Computed values

## hexagonal PdZn2 (P6222)
r2SCAN results
cell volume per atom: 14 Å^3/atom

## monoclinic SrY9Ga2S8 (P2/m), (010) surface
r2SCAN results
remark: on the Sr2Y3GaS4 side of (010), with the saddle 0.10 eV below the gas
activation barrier Ea for dissociative adsorption of NH3(g) calculated with the r2SCAN functional: 0.00 eV

## triclinic Lu15ScTi7GeO40 (P1)
r2SCANh results
theoretical density: 7.00 g/cm3
E_hull (compound itself excluded from the hull): 83 meV per atom

## TaGe2 (Fddd)
r2SCAN results
shear modulus μ: 93 GPa
E: 233 GPa

## KHf2Sb2O (P4/mbm)
r2SCAN results
bulk modulus K: 40 GPa

## tetragonal Pt8Sn (I4/mmm)
r2SCAN results
total magnetic moment per atom: 0.0 μ_B/atom

## tetragonal ordered In0.5Al0.5S (I4/mcm)
HSE06 results
calculated Eg: 0.4 eV

## tetragonal ordered GeSe0.5S1.5 (P42/nmc)
r2SCAN+rVV10 results
cell volume per atom: 24 Å^3/atom

## orthorhombic Sc2NiGe6 (Cmce), (111) surface, no spin
r2SCAN+rVV10 results
surface energy: 1.4 J m⁻²

## triclinic CuMg23W7ReO48 (P1)
r2SCANh results
cell volume per atom: 10 Å^3/atom

## monoclinic GdMg11AlSi11O36 (Pm)
r2SCAN results
bulk modulus K: 218 GPa

## trigonal Na2Co3Fe3Se6 (P3)
r2SCAN results
E_f: -0.5 eV/atom